Calculated properties

Formula; Space group; System; Functional; Remark; Result
ordered Cs1.5Rb0.5PdSe2; #8; -; vdW-DF-cx; doubtful: it includes the strain energy of another functional's geometry; energy of mixing from Rb2PdSe2 and Cs2PdSe2 in the Immm structure 3.591 meV/atom
Ag7Al; #2; neutral point defect B_i, in the silver-rich limit, using a cell of 24 atoms; r2SCAN+D3(BJ); -; formation energy 2.24 eV
Pt2NiCuAl2; R3m; -; PBEsol+DMFT; -; "largest lasting moment of a d shell in the paramagnet 0.274 μB; largest instantaneous moment of a d shell 1.027 μB"
alpha-cristobalite GeO2; -; neutral point defect H_i, cell size N_atoms = 24; r²SCAN; -; largest shift of a host atom 0.304 Å
TaNb2Mo3; #123; (110) face, t_film = 4.5 Å; HSE; doubtful: it includes the strain energy of another functional's geometry; surface energy 2.95 J/m2
BaPdSn3; I4mm; (100) surface, 9.8 Å film; r2SCAN+SOC; -; theoretical band gap 0.00 eV
Hf6O; C2/m; N substituting for O, 1 in 4; r2SCAN+rVV10; -; density of states within about 0.4 eV of the Fermi level 0.590 states/eV per atom
Ca4NiO6; #167; -; HSE; -; "lattice constant a 9.098 Å; lattice constant c 11.07 Å"
Y3Zn2Ga; P4/mmm; (110) surface, 7.5 Å film; HSE; -; density of states within about 0.2 eV of the Fermi level 0.598 states/eV per atom
BaLaTe2; #166; (11-20) face, t_film = 7.0 Å; r2SCAN+rVV10; -; surface energy 0.76 J/m2
BaPtGe; P213; (001) surface, 6.7 Å film; r²SCAN; -; surface energy 0.92 J/m2
Y4AlSiNO8; P21/c; C substituting for N, 1 in 4; mBJ; -; "net spin moment of the cell 1 μB; largest spin moment on one atom 0.370 μB"